Calculated properties

Sc4HfN5 (space group Immm) by r²SCAN => work of adhesion to Cu(111) by r2SCAN 1.24 J/m², energy of the interface with Cu(111) by r2SCAN 1.80 J/m², wetting ratio with Cu(111) by r2SCAN 0.40
ScTaN2 (space group P63/mmc), partner: Cu(111), face: (1 1 0) by r²SCAN => work of adhesion to Cu(111) by r2SCAN 2.09 J/m², wetting ratio with Cu(111) by r2SCAN 0.67, energy of the interface with Cu(111) by r2SCAN 2.54 J/m²
TiW (space group Cmmm), partner: Cu(111), face: (0 1 0) by r²SCAN => work of adhesion to Cu(111) by r2SCAN 3.53 J/m², wetting ratio with Cu(111) by r2SCAN 1.127, energy of the interface with Cu(111) by r2SCAN 0.58 J/m²
Mg2Ir5GeB2 (space group P4/mbm) by r²SCAN => work of adhesion to Cu(111) by r2SCAN 2.88 J/m², wetting ratio with Cu(111) by r2SCAN 0.919
YZrN2 (space group R-3m) by r²SCAN => work of adhesion to Cu(111) by r2SCAN 1.54 J/m², energy of the interface with Cu(111) by r2SCAN 1.42 J/m², wetting ratio with Cu(111) by r2SCAN 0.49
BIr3Sc (space group Pm-3m) by r²SCAN => work of adhesion to Cu(111) by r2SCAN 3.08 J/m², wetting ratio with Cu(111) by r2SCAN 0.983
CaNi2P2 (space group I4/mmm), partner: Cu(111), face: (0 0 1) by r²SCAN => work of adhesion to Cu(111) by r2SCAN 1.96 J/m², wetting ratio with Cu(111) by r2SCAN 0.625